Computed values

When PbSe2Zn in R-3m is calculated with PET-MAD-S 1.6 (machine-learned potential), the frequency of the lowest Γ-point optical mode (negative values denote imaginary frequencies) is -29.85 cm⁻¹.

We ran DFT (r2SCAN) on LaHg3 in Pm-3m and found that its frequency of the lowest Γ-point optical mode (negative values denote imaginary frequencies) is 41.31 cm⁻¹.

When Al2Ga2N3Sb in Pm is calculated with MACE-MPA-0 (machine-learned potential), the frequency of the lowest Γ-point optical mode (negative values denote imaginary frequencies) is 67.76 cm⁻¹.

When YAlO3 (yttrium orthoaluminate) in R-3c (uniaxial [0001] strain of -1.2%) is calculated with DFT (PBEsol), the frequency of the lowest Γ-point optical mode (negative values denote imaginary frequencies) is 50.63 cm⁻¹.

When HfNCl (hafnium nitride chloride) in R-3m is calculated with r²SCAN+rVV10, the frequency of the lowest Γ-point optical mode (negative values denote imaginary frequencies) is 110.2 cm⁻¹.

When NaLaSn2O6 in Fm-3m is calculated with DFT (PBE), the frequency of the lowest Γ-point optical mode (negative values denote imaginary frequencies) is -239.4 cm⁻¹.

We ran MACE-MPA-0 (machine-learned potential) on HfO6Zr2 in P-3m1 (P = 7.5 GPa) and found that its frequency of the lowest Γ-point optical mode (negative values denote imaginary frequencies) is 93.57 cm⁻¹.

We ran DFT (PBEsol) on InN4ScY2 in Cm (+1% biaxial strain parallel to (001)) and found that its frequency of the lowest Γ-point optical mode (negative values denote imaginary frequencies) is 98.77 cm⁻¹.

We ran DFT (PBEsol) on TiO2 (titania) in Pnma (-4.5% biaxial strain in (001), no Poisson relaxation) and found that its frequency of the lowest Γ-point optical mode (negative values denote imaginary frequencies) is 68.06 cm⁻¹, its average ε∞ is 4.478 and its direction-averaged n(0) is 2.116. When unstrained TiO2 (anatase, I41/amd) is measured, the refractive index is 2.554 (at 589 nm). When unstrained TiO2 (rutile, P42/mnm) is measured, the electronic permittivity is 7.37 (weighted mean over directions).

We ran PBE+D3(BJ) on beta-gallium(II) selenide (shear strain of +2.25% between the [1-100] and [0001] directions) and found that its frequency of the lowest Γ-point optical mode (negative values denote imaginary frequencies) is 17.74 cm⁻¹.

When a two-dimensional structure of MoS2 (molybdenum disulphide) is calculated with AM05, the frequency of the lowest Γ-point optical mode (negative values denote imaginary frequencies) is 287.1 cm⁻¹.

We ran DFT (PBEsol) on a two-dimensional structure of NbS2 (niobium disulphide) (+1.5% equibiaxial in-plane strain) and found that its frequency of the lowest Γ-point optical mode (negative values denote imaginary frequencies) is 208.9 cm⁻¹.

We ran optB88-vdW on SSeTi in P3m1 (using the HfSSe cell parameters) and found that its frequency of the lowest Γ-point optical mode (negative values denote imaginary frequencies) is 30.93 cm⁻¹.

When fluorite-type titanium dihydride (uniaxial [111] strain of -2.4%) is calculated with DFT (PBEsol), the frequency of the lowest Γ-point optical mode (negative values denote imaginary frequencies) is 1124 cm⁻¹.

When CoCu4Ni2Pt in P4mm is calculated with EAM (force field) (remark: doubtful: it relaxed to a cell whose proportions differ from the given one's by over 8%), the frequency of the lowest Γ-point optical mode (negative values denote imaginary frequencies) is 76.07 cm⁻¹.

We ran MACE-MPA-0 (machine-learned potential) on AlScSi2O7 in C2 and found that its frequency of the lowest Γ-point optical mode (negative values denote imaginary frequencies) is 104.5 cm⁻¹.

We ran revPBE on Li2NaPb in Fm-3m and found that its frequency of the lowest Γ-point optical mode (negative values denote imaginary frequencies) is 122.3 cm⁻¹.

We ran DFT (PBEsol) on perovskite-type CErRh3 and found that its frequency of the lowest Γ-point optical mode (negative values denote imaginary frequencies) is 104.9 cm⁻¹.

We ran DFT (PBEsol) on α-tungsten disilicide (-2.4% biaxial strain parallel to (001)) (remark: doubtful: differences from other cells or methods may come from unequal k-meshes, smearings or other settings) and found that its frequency of the lowest Γ-point optical mode (negative values denote imaginary frequencies) is 290.3 cm⁻¹.

We ran DFT (PBE) on AlMoN2 in P4/mmm and found that its frequency of the lowest Γ-point optical mode (negative values denote imaginary frequencies) is 147.7 cm⁻¹.

When InN6Sc5 in P2/m is calculated with MACE-MPA-0 (machine-learned potential), the frequency of the lowest Γ-point optical mode (negative values denote imaginary frequencies) is 121.5 cm⁻¹.

When ZnSiN2 (zinc silicon nitride) in R3m is calculated with DFT (LDA), the frequency of the lowest Γ-point optical mode (negative values denote imaginary frequencies) is 164.0 cm⁻¹.

We ran DFT (PBE) on Al2S2Se2Zn in Cmm2 and found that its frequency of the lowest Γ-point optical mode (negative values denote imaginary frequencies) is 103.9 cm⁻¹.

When AlCu2Hf in P4mm is calculated with PET-OMat-S (machine-learned potential), the frequency of the lowest Γ-point optical mode (negative values denote imaginary frequencies) is 117.8 cm⁻¹.

We ran PET-OMat-S (machine-learned potential) on Nb3Si4Zr in Pmm2 and found that its frequency of the lowest Γ-point optical mode (negative values denote imaginary frequencies) is -71.74 cm⁻¹.

We ran GFN1-xTB (tight binding) on fluorite-type cobalt disilicide (+0.8% biaxial strain parallel to (001)) and found that its frequency of the lowest Γ-point optical mode (negative values denote imaginary frequencies) is 294.1 cm⁻¹.

We ran DFT (PBE) on Li5NCl2 in R-3m (at 12 GPa) and found that its frequency of the lowest Γ-point optical mode (negative values denote imaginary frequencies) is 144.2 cm⁻¹.

We ran PET-MAD-S 1.6 (machine-learned potential) on B2 InPd (+3% biaxial strain in (001), no Poisson relaxation) and found that its frequency of the lowest Γ-point optical mode (negative values denote imaginary frequencies) is 108.5 cm⁻¹.

When Ba3Bi10Hf3Mg2 in Amm2 is calculated with PET-OMat-S (machine-learned potential), the frequency of the lowest Γ-point optical mode (negative values denote imaginary frequencies) is -36.13 cm⁻¹.

We ran DFT (PBEsol) on hexagonal delafossite copper scandium oxide and found that its frequency of the lowest Γ-point optical mode (negative values denote imaginary frequencies) is 51.80 cm⁻¹, its average ε∞ is 6.048, its direction-averaged n(0) is 2.459 and its extraordinary minus ordinary refractive index is -0.163.

When AgAl3 in Pm-3m is calculated with DFT (PBEsol), the frequency of the lowest Γ-point optical mode (negative values denote imaginary frequencies) is 96.82 cm⁻¹.

We ran r²SCAN+rVV10 on Pb2ZrTiO6 (PZT 50/50) in P4mm (-2.4% biaxial strain parallel to (001)) and found that its frequency of the lowest Γ-point optical mode (negative values denote imaginary frequencies) is 43.94 cm⁻¹.